Computed values

r²SCAN ΔSCF on r²SCAN+rVV10 geometries gives a surface Ni atom (bonded to 4 Si, and to C and Al of the adsorbate; 0.2 Å above the adsorbate-free surface's top heavy atom) beside reacted AlEt3 (split into C4H10Al (on Ni) and C2H5 (on Si)) on clean (010) face of orthorhombic NiSi (Pnma, shortest axis b) (adsorbed at a surface density of 0.89 × 10¹⁴ per cm²) (remark: its lab check passed, but had no case like this; the thin slab distorts; the surface is metastable, as it has a lower form; other products may be lower) a ΔEB(Ni 2p3/2) relative to the substrate line of -0.52 eV, a Ni 2p3/2 BE shift from the substrate line (initial-state part only) of -0.50 eV and a final-state contribution to the Ni 2p3/2 core-level shift relative to the substrate peak of -0.02 eV.